cyclo[CH(SiCl3)CHCHCHCH]* → cyclo[CH(SiCl2)CHCHCHCH]* + Cl* on Si-terminated RhSi(011) (MnP type, b < a < c) by rev-vdW-DF2 (remark: this method missed its lab check) → activation barrier from the adsorbed reactant 1.30 eV, energy of the transition state relative to the gas-phase reactant -0.43 eV
surface reaction MoO(C2H4)Cl2_ads → MoOCl2_ads + C2H4_ads over Mo(110) by r²SCAN+rVV10//rev-vdW-DF2 (remark: the same calculation in rev-vdW-DF2 missed its lab check; further bonds break past the saddle) → activation barrier from the adsorbed reactant 0.71 eV
Ru(PF3)5* → Ru(PF3)4* + PF3* on Ru(0001) precovered with 7.5 O atoms/nm², 1.59 nm² cell by r²SCAN+rVV10//rev-vdW-DF2 (remark: the same calculation in rev-vdW-DF2 missed its lab check on clean surfaces' barriers) → activation barrier from the adsorbed reactant 0.92 eV, energy of the transition state relative to the gas-phase reactant -0.07 eV
cleavage of adsorbed SiHBr2 into adsorbed SiBr2 and one H adatom on the Si-terminated (021) face of TiSi2 in the C49 structure (lattice constants ordered a < c < b) by RPBE//rev-vdW-DF2 → activation barrier from the adsorbed reactant 0.47 eV
surface reaction MoO2(NH)Br(ads) → MoO2Br(ads) + NH(ads) on Mo/N-terminated β-Mo2N(001) by rev-vdW-DF2 (remark: this method missed its lab check; the program warned about an electronic state) → activation barrier from the adsorbed reactant 1.14 eV
reaction Si(CH3)2(N(C(CH3)(NCH3))(CH3))* → Si(CH3)(N(C(CH3)(NCH3))(CH3))* + CH3* on Cu(111) by rev-vdW-DF2 (remark: this method missed its lab check) → activation barrier from the adsorbed reactant 1.35 eV
CH3NH2_ads → CH3NH_ads + H_ads on aluminum-terminated RuAl(100) by r²SCAN+rVV10//rev-vdW-DF2 (remark: the same calculation in rev-vdW-DF2 missed its lab check; the program warned about an electronic state) → activation barrier from the adsorbed reactant 1.07 eV
CH3C(CH)CH2_ads → CH3C(C)CH2_ads + H_ads on aluminum-terminated Al3Ta(110) by optB88-vdW//rev-vdW-DF2 (remark: the same calculation in rev-vdW-DF2 missed its lab check) → activation barrier from the adsorbed reactant 0.88 eV
reaction Ni(Cp)* → Ni* + (Cp)* on Al/Ni-terminated NiAl(110) by r²SCAN+rVV10//rev-vdW-DF2 (remark: the same calculation in rev-vdW-DF2 missed its lab check) → activation barrier from the adsorbed reactant 1.93 eV
SiCl3CH2CHCH2(ads) → CH2CHCH2(ads) + SiCl3(ads) on CoSi2(111) with Si termination by optB88-vdW//rev-vdW-DF2 (remark: the same calculation in rev-vdW-DF2 missed its lab check) → activation barrier from the adsorbed reactant 1.44 eV, energy of the transition state relative to the gas-phase reactant 0.73 eV
bond cleavage in Ta(NH2)Cl2* yielding Ta(NH2)Cl* + Cl* on ε-TaN(10-11) terminated by N atoms by optB88-vdW//rev-vdW-DF2 (remark: the same calculation in rev-vdW-DF2 missed its lab check) → activation barrier from the adsorbed reactant 0.14 eV
reaction HMe-amd* → Me-amd* + H* on Al/Ir-terminated IrAl(110), HMe-amd: N,N'-dimethylacetamidine, Me-amd: N,N'-dimethylacetamidinate by r²SCAN+rVV10//rev-vdW-DF2 (remark: the same calculation in rev-vdW-DF2 missed its lab check) → activation barrier from the adsorbed reactant 0.41 eV, energy of the transition state relative to the gas-phase reactant -1.42 eV
Ti(CH3NCH2)(a) → Ti(a) + CH3NCH2(a) on the Al3Ti(110) surface terminated by Al by rev-vdW-DF2 (remark: this method missed its lab check) → activation barrier from the adsorbed reactant 1.40 eV
bond scission of adsorbed CH3CH2O that gives CH3CHO* and H* on cobalt (0001) by rev-vdW-DF2 (remark: this method missed its lab check) → activation barrier from the adsorbed reactant 0.85 eV
CH2NH2* dissociation to CHNH2* + H* on the RhAl(110) surface exposing both Al and Rh by optB88-vdW//rev-vdW-DF2 (remark: the same calculation in rev-vdW-DF2 missed its lab check) → activation barrier from the adsorbed reactant 0.72 eV
bond scission of adsorbed CCHCHCCHO that gives CHCCHCHC* and O* on rhodium (211) by optB88-vdW//rev-vdW-DF2 (remark: the same calculation in rev-vdW-DF2 missed its lab check) → activation barrier from the adsorbed reactant 0.91 eV
the reaction cyclo[CH2CH2CH2CH2CH2CH]* → cyclo[CH2CH2CH2CH2CHCH]* + H* on Ir(211) by r²SCAN+rVV10//rev-vdW-DF2 (remark: the same calculation in rev-vdW-DF2 missed its lab check) → activation barrier from the adsorbed reactant 0.18 eV
CH3NH2* dissociation to CH2NH2* + H* on the NiSi(111) surface exposing both Ni and Si by optB88-vdW//rev-vdW-DF2 (remark: the same calculation in rev-vdW-DF2 missed its lab check; a much lower path may exist) → activation barrier from the adsorbed reactant 1.71 eV, energy of the transition state relative to the gas-phase reactant 0.26 eV
reaction Mo(Cp)* → Mo* + (Cp)* on Si-terminated hexagonal MoSi2(10-11) by r²SCAN+rVV10//rev-vdW-DF2 (remark: the same calculation in rev-vdW-DF2 missed its lab check; only an estimate, as no saddle converged) → activation barrier from the adsorbed reactant 2.60 eV
SiH3OCH3_ads → SiH2OCH3_ads + H_ads on silicon-terminated NbSi2(10-12) by r²SCAN+rVV10//rev-vdW-DF2 (remark: the same calculation in rev-vdW-DF2 missed its lab check) → activation barrier from the adsorbed reactant 0.02 eV, energy of the transition state relative to the gas-phase reactant -1.25 eV
reaction AlH(N(CH3)2)2* → AlH(N(CH3)2)* + N(CH3)2* on Al/Co-terminated CoAl(110) by rev-vdW-DF2 (remark: this method missed its lab check) → activation barrier from the adsorbed reactant 0.69 eV, energy of the transition state relative to the gas-phase reactant -2.61 eV
bond scission of adsorbed NH2NH that gives NH2N* and H* on tungsten (110) by rev-vdW-DF2 (remark: this method missed its lab check) → activation barrier from the adsorbed reactant 1.07 eV